Simulation summary

With r²SCAN, we obtain for an O atom (bonded to 1 In and 2 Ga; 3.22 Å from the defect) (the lower in shift of 2 such) at interstitial H (charge -1; as H on metal; nearest metals Zn at 1.7 Å, In at 1.9 Å, Ga at 2.9 Å, In at 3.1 Å and Ga at 3.5 Å) in amorphous InGaZnO4 (cooled at 270 K/ps) (remark: not checked against measurements; a learned potential made the glass; usually not the lowest form at this charge; includes a lasting rearrangement of the glass; without the cell's charged background, about 0.2 eV higher per unit of positive charge; with the core hole its sign may differ) a ΔEB(O 1s, initial state) with respect to the pristine-film O average of 0.16 eV and an initial-state O 1s core-level shift (CLS) from the same atom's binding energy in the pristine structure of -0.21 eV.
With r²SCAN, we obtain for an O atom (bonded to 2 In and 2 Zn; 3.73 Å from the defect) at an O vacancy (charge 0; the missing O was bonded to 1 In, 1 Ga and 1 Zn; nearest metals Ga at 1.5 Å, In at 1.7 Å, Zn at 2.0 Å, Ga at 3.1 Å and Zn at 3.5 Å) in amorphous indium gallium zinc oxide with an atomic ratio of In:Ga:Zn = 2:1:1 (remark: not checked against measurements; a learned potential made the glass; with the core hole its sign may differ) a ΔEB(O 1s, initial state) with respect to the pristine-film O average of -0.05 eV and an initial-state O 1s core-level shift (CLS) from the same atom's binding energy in the pristine structure of -0.17 eV.
With r²SCAN, we obtain for an O atom (bonded to 1 In and 3 Zn; 2.81 Å from the defect) at interstitial H (charge -1; as H on metal; nearest metals Zn at 1.9 Å, In at 2.0 Å, In at 2.2 Å, Zn at 3.2 Å and Ga at 3.3 Å) in amorphous In-Ga-Zn oxide (In:Ga:Zn = 5:1:6) (remark: not checked against measurements; a learned potential made the glass; usually not the lowest form at this charge; without the cell's charged background, about 0.2 eV higher per unit of positive charge; with the core hole its sign may differ) a ΔEB(O 1s, initial state) with respect to the pristine-film O average of 0.18 eV and an initial-state O 1s core-level shift (CLS) from the same atom's binding energy in the pristine structure of -0.16 eV.
Calculations on an O atom (bonded to 2 In, 1 Ga and 1 Zn; to 1 In, 1 Ga and 1 Zn without the defect; 3.67 Å from the defect) at interstitial H (charge -1; as a hydroxyl; nearest metals Ga at 2.4 Å, In at 2.8 Å, In at 2.9 Å, In at 3.1 Å and Ga at 3.1 Å) in amorphous indium gallium zinc oxide with an atomic ratio of In:Ga:Zn = 3:2:1 with r²SCAN (remark: not checked against measurements; a learned potential made the glass; metals trap two of the electrons, and in HSE06 such forms are almost never as stable as charge +1; includes a lasting rearrangement of the glass; without the cell's charged background, about 0.2 eV higher per unit of positive charge; with the core hole its sign may differ) yield a ΔEB(O 1s, initial state) with respect to the pristine-film O average of -0.39 eV and an initial-state O 1s core-level shift (CLS) from the same atom's binding energy in the pristine structure of -0.23 eV.
With r²SCAN, we obtain for an O atom (bonded to 1 In and 3 Zn; 3.98 Å from the defect) at interstitial H (charge -1; as a hydroxyl; nearest metals Zn at 2.6 Å, In at 2.7 Å, In at 2.8 Å, Zn at 2.9 Å and Zn at 2.9 Å) in amorphous In-Zn mixed oxide with a molar In-to-Zn ratio of 1:3 (remark: not checked against measurements; a learned potential made the glass; it may ionize in a larger cell; metals trap two of the electrons, and in HSE06 such forms are almost never as stable as charge +1; without the cell's charged background, about 0.2 eV higher per unit of positive charge; with the core hole its sign may differ) a ΔEB(O 1s, initial state) with respect to the pristine-film O average of 0.47 eV and an initial-state O 1s core-level shift (CLS) from the same atom's binding energy in the pristine structure of -0.08 eV.
With r²SCAN, we obtain for an O atom (bonded to 3 In; to 4 In without the defect; 3.74 Å from the defect) at interstitial H (charge -1; as a hydroxyl; nearest metals In at 2.6 Å, In at 2.7 Å, In at 2.8 Å, In at 2.9 Å and In at 2.9 Å) in non-crystalline In₂O₃ (remark: not checked against measurements; a learned potential made the glass; it may ionize in a larger cell; metals trap two of the electrons, and in HSE06 such forms are almost never as stable as charge +1; includes a lasting rearrangement of the glass; without the cell's charged background, about 0.2 eV higher per unit of positive charge; with the core hole its sign may differ) a ΔEB(O 1s, initial state) with respect to the pristine-film O average of -0.03 eV and an initial-state O 1s core-level shift (CLS) from the same atom's binding energy in the pristine structure of 0.06 eV.
Calculations on an O atom (bonded to 3 In; 3.95 Å from the defect) at an O vacancy holding two H (charge +2; as one H on metal and a hydroxyl; the missing O was bonded to 4 In; nearest metals In at 2.1 Å, In at 2.3 Å, In at 2.6 Å, In at 2.6 Å and In at 3.3 Å) in amorphous In-Ga-Zn oxide (In:Ga:Zn = 4:2:3) with r²SCAN (remark: not checked against measurements; a learned potential made the glass; without the cell's charged background, about 0.2 eV higher per unit of positive charge; with the core hole its sign may differ) yield a ΔEB(O 1s, initial state) with respect to the pristine-film O average of -0.03 eV and an initial-state O 1s core-level shift (CLS) from the same atom's binding energy in the pristine structure of 0.13 eV.
Calculations on an O atom (bonded to 3 In and 1 Zn; 2.51 Å from the defect) at interstitial H (charge -1; as a hydroxyl; nearest metals In at 2.4 Å, In at 2.6 Å, In at 2.6 Å, Ga at 2.7 Å and In at 3.0 Å) in amorphous indium gallium zinc oxide with an atomic ratio of In:Ga:Zn = 5:1:3 with r²SCAN (remark: not checked against measurements; a learned potential made the glass; the structure isn't a minimum in HSE06; it may ionize in a larger cell; metals trap two of the electrons, and in HSE06 such forms are almost never as stable as charge +1; without the cell's charged background, about 0.2 eV higher per unit of positive charge; with the core hole its sign may differ) yield a ΔEB(O 1s, initial state) with respect to the pristine-film O average of -0.11 eV and an initial-state O 1s core-level shift (CLS) from the same atom's binding energy in the pristine structure of -0.04 eV.